First-principles data

When bulk HfO2 (monoclinic, P21/c) is measured, the band gap is 5.8 eV. When a (010) slab of baddeleyite-type HfO₂ (7.7 Å film) is calculated with DFT-PBE, the calculated band gap Eg is 2.03 eV.

In the lab, Si0.5Ge0.5 (alloy, amorphous) shows an optical gap of 1.45 eV (film, hydrogenated a-Si,Ge:H, about 50 at.% Ge, glow discharge, Tauc plot). When a (010) slab of SiGe (space group Amm2, No. 38) (13.9 Å film, hydrogen-capped) is calculated with DFT-r2SCAN, the calculated band gap Eg is 1.08 eV.